Calculations on orthorhombic ScTiB3 in Cmcm with DFT-r2SCAN yield a mean Bader charge on scandium atoms of 1.59 e, a mean Bader charge on titanium atoms of 1.37 e and a mean Bader charge on boron atoms of -0.99 e.

With DFT-r2SCAN, we obtain for MoPt6Ga in P4/mmm a real part of the dielectric constant at a wavelength of 633 nm of 10 and an ε″(633 nm) of 38.

With DFT-r2SCAN, we obtain for orthorhombic Mn2PdAu5 in Pbam a DOS at the Fermi level (SOC included) of 0.42 per eV per atom.

Calculations on tetragonal MgSc4Se5 in I4/m with DFT-r2SCAN yield a ΔHf of -1.70 eV/atom.

Calculations on full-Heusler Co2MnSn with DFT-r2SCAN yield a bulk modulus K of 173 GPa.

Calculations on tetragonal MgCu2Zn in P4/mmm with DFT-r2SCAN yield an ε2 at 3 eV excluding the intraband (Drude) term of 11 and an ε2 at 5 eV excluding the intraband (Drude) term of 3.7.

Calculations on monoclinic Ti2Ta4Ge3C3 in C2/c with DFT-r2SCAN yield a mean Bader charge on titanium atoms of 1.51 e, a mean Bader charge on tantalum atoms of 1.49 e, a mean Bader charge on germanium atoms of -0.98 e and a mean Bader charge on carbon atoms of -2.01 e.

With r2SCAN+rVV10, we obtain for monoclinic La2SnI8 in C2/m an electron effective mass of 2.00 m_e.